indium(III) arsenide, B on the In site (B_{In}), optimal growth conditions for doping, B at -0.24 eV and In at -0.72 eV on a chemical-potential scale where the pure elements are 0 by r²SCAN+rVV10 with HSE06 band edges (remark: not checked against measurements) -> formation energy with Fermi level at valence band top (charge 0) 1.65 eV, formation energy with Fermi level in mid gap 1.65 eV
zinc-blende CdS (F-43m), interstitial Cr, in the growth that favours it most, with chemical potentials relative to the elements of -0.35 eV for Cr by r²SCAN with HSE06 band edges (remark: a lower state may be missing; the defect may not keep this charge in a larger cell; an unsure finite-size correction; not checked against measurements) -> formation energy with Fermi level at valence band top (charge +4) -0.86 eV
zinc-blende AlP (F-43m), interstitial Ru, in the growth that favours it most, with chemical potentials relative to the elements of -0.7 eV for Ru by r²SCAN with HSE06 band edges (remark: a lower state may be missing; not checked against measurements) -> formation energy with Fermi level at valence band top (charge +2) 0.64 eV, formation energy with Fermi level at valence band top (charge +1) 1.57 eV, formation energy with Fermi level at valence band top (charge 0) 3.02 eV, formation energy with Fermi level at valence band top (charge -1) 5.15 eV, formation energy with Fermi level at valence band top (charge -2) 7.23 eV, formation energy with Fermi level in mid gap 2.72 eV
aluminium nitride, In on the Al site (In_{Al}), optimal growth conditions for doping, In at 0 eV and Al at -2.23 eV on a chemical-potential scale where the pure elements are 0 by r²SCAN with HSE06 band edges (remark: not checked against measurements) -> formation energy with Fermi level at valence band top (charge 0) 1.48 eV, formation energy with Fermi level at valence band top (charge -1) 7.45 eV, formation energy with Fermi level at valence band top (charge -2) 12.86 eV, formation energy with Fermi level in mid gap 1.48 eV
ordered Ga0.125Al0.875N (Cm), Ru on the Ga site (Ru_{Ga}), atomically ordered alloy, growth limit most favourable to defect formation, ruthenium and gallium chemical potentials of -0.79 and -0.27 eV, respectively, measured from the elements by r²SCAN with HSE06 band edges (remark: an unsure finite-size correction; not checked against measurements) -> formation energy with Fermi level at valence band top (charge +3) 1.27 eV, formation energy with Fermi level at valence band top (charge -3) 18.86 eV
romarchite (stannous oxide), As on the Sn site (As_{Sn}), optimal growth conditions for doping, As at -0.2 eV and Sn at 0 eV on a chemical-potential scale where the pure elements are 0 by r²SCAN+rVV10 with HSE06 band edges + a hydrogenic model with r²SCAN's band mass (remark: an unsure finite-size correction; not checked against measurements) -> formation energy with Fermi level at valence band top (charge 0) 2.08 eV
aluminium antimonide, Ga on the Al site (Ga_{Al}), optimal growth conditions for doping, Ga at -0.41 eV and Al at -0.48 eV on a chemical-potential scale where the pure elements are 0 by r²SCAN+rVV10 with HSE06 band edges (remark: not checked against measurements) -> formation energy with Fermi level at valence band top (charge 0) 0.02 eV, formation energy with Fermi level at valence band top (charge -2) 4.20 eV, formation energy with Fermi level in mid gap 0.02 eV
wurtzite ZnO (P63mc), Cr on Zn's site, in the growth that favours it most, with chemical potentials relative to the elements of -1.46 eV for Cr and 0 eV for Zn by r²SCAN with HSE06 band edges (remark: a lower state may be missing; an unsure finite-size correction; not checked against measurements) -> formation energy with Fermi level at valence band top (charge +4) -1.75 eV
indium(III) phosphide, Be on the In site (Be_{In}), optimal growth conditions for doping, Be at -0.22 eV and In at -0.22 eV on a chemical-potential scale where the pure elements are 0 by r²SCAN+rVV10 with HSE06 band edges + a hydrogenic model with r²SCAN's band mass (remark: not checked against measurements) -> formation energy with Fermi level at valence band top (charge 0) 1.26 eV
ferroelectric LiTaO3 (R3c), Ge on Li's site, in the growth that favours it most, with chemical potentials relative to the elements of 0 eV for Ge and -2.5 eV for Li by r²SCAN with HSE06 band edges (remark: not checked against measurements) -> formation energy with Fermi level at valence band top (charge +3) -9.61 eV, formation energy with Fermi level at valence band top (charge +2) -5.02 eV, formation energy with Fermi level at valence band top (charge +1) -1.67 eV, formation energy with Fermi level in mid gap -1.45 eV
cubic SrTiO3 (Pm-3m), Cu on Ti's site, in the growth that favours it most, with chemical potentials relative to the elements of -0.47 eV for Cu and -8.87 eV for Ti by r²SCAN with HSE06 band edges (remark: not checked against measurements) -> formation energy with Fermi level at valence band top (charge -1) 2.28 eV, formation energy with Fermi level at valence band top (charge -2) 4.09 eV, formation energy with Fermi level at valence band top (charge -3) 7.11 eV, formation energy with Fermi level in mid gap 0.62 eV
tungstic oxide (P21/c), Ti in an interstitial position (Ti_{i}), best-case growth conditions for incorporation, μ_Ti = -5.39 eV with the elemental standard state as zero by r²SCAN with HSE06 band edges (remark: a lower state may be missing; not checked against measurements) -> formation energy with Fermi level at valence band top (charge +4) -9.74 eV, formation energy with Fermi level in mid gap -3.53 eV
ordered Ge0.25Si0.75 (P-4m2), vanadium on the Ge site, atomically ordered alloy, growth limit most favourable to defect formation, vanadium and germanium chemical potentials of -1.39 and 0 eV, respectively, measured from the elements by r²SCAN with HSE06 band edges (remark: not checked against measurements) -> formation energy with Fermi level at valence band top (charge 0) 4.01 eV, formation energy with Fermi level at valence band top (charge -1) 4.23 eV, formation energy with Fermi level at valence band top (charge -2) 5.83 eV, formation energy with Fermi level in mid gap 3.76 eV
bixbyite In2O3 (Ia-3), Na on In's site, on the 24d site with 6 O neighbours at a mean 2.19 Å, in the growth that favours it most, with chemical potentials relative to the elements of -2.34 eV for Na and -2.98 eV for In by r²SCAN with HSE06 band edges (remark: not checked against measurements) -> formation energy with Fermi level at valence band top (charge 0) 3.61 eV, formation energy with Fermi level at valence band top (charge -2) 6.64 eV, formation energy with Fermi level in mid gap 3.61 eV
B-tantalum(V) oxide (C2/c), Be on the Ta site (Be_{Ta}), optimal growth conditions for doping, Be at -4.85 eV and Ta at -8.07 eV on a chemical-potential scale where the pure elements are 0 by r²SCAN with HSE06 band edges (remark: not checked against measurements) -> formation energy with Fermi level at valence band top (charge +3) 1.57 eV, formation energy with Fermi level at valence band top (charge +2) 2.37 eV, formation energy with Fermi level at valence band top (charge +1) 3.56 eV, formation energy with Fermi level at valence band top (charge 0) 5.00 eV, formation energy with Fermi level at valence band top (charge -2) 8.62 eV, formation energy with Fermi level at valence band top (charge -3) 9.85 eV
bixbyite yttrium(III) oxide, P in an interstitial position (P_{i}), best-case growth conditions for incorporation, μ_P = -0.07 eV with the elemental standard state as zero by r²SCAN with HSE06 band edges (remark: a lower state may be missing; an unsure finite-size correction; not checked against measurements) -> formation energy with Fermi level at valence band top (charge +5) -9.94 eV, formation energy with Fermi level at valence band top (charge +3) -5.79 eV, formation energy with Fermi level in mid gap 2.69 eV